Within HSE03, the (1 1 0) surface of monoclinic BaCoTaO5 (barium cobalt tantalum oxide) [C2/c] (10.6 Å thick film) (remark: doubtful: it includes the strain energy of another functional's geometry) is found to have an E_surf of 0.6 J m⁻². Within r²SCAN, tetragonal Ag6SnSb (silver tin antimonide) [P4/mmm] is found to have a lattice parameter a of 4.263 Å, a unit-cell parameter c of 8.394 Å, a crystallographic density D_x of 9.665 g/cm³, a mean nearest-neighbour distance of 2.981 Å and a mean nearest-neighbour (NN) distance of antimony for a coordination number of 12 of 3.011 Å. orthorhombic CuAgZnBr4 (copper silver zinc bromide) [P222] was studied in PET-OMat-S+D3(BJ) (machine-learned potential), where its bulk modulus equals 24 GPa. A neutral At interstitial in SrRhO6At [P312] (27-atom cell) was studied in PBEsol, where its calculated largest eigenvalue gap in the neighborhood of the Fermi level equals 0.460 eV and its calculated energy gap between occupied and unoccupied states equals 0.000 eV. Within r2SCAN+D4+SOC, monoclinic Sr2AgAuO4 (strontium silver gold oxide) [C2/m] is found to have a calculated largest eigenvalue gap in the neighborhood of the Fermi level of 1.824 eV and a calculated energy gap between occupied and unoccupied states of 1.824 eV. cubic intermetallic U4Pd3PtAu16 [P-43m] was studied in SevenNet-0 (machine-learned potential), where its volume equals 20 Å³/atom. Within PBEsol, the (110) surface of Au2AgZn [P4/mmm] (6.3 Å film) is found to have an E_surf of 1.1 J m⁻². Indium-site tin (SnIn) (4-fold site) in cubic CaIn5O8 (calcium indium oxide) [F-43m] (1 out of 20) was studied in r²SCAN, where its near-Fermi-level density of states (DOS, window half-width ≈ 0.4 eV) equals 0.077 states/eV per atom.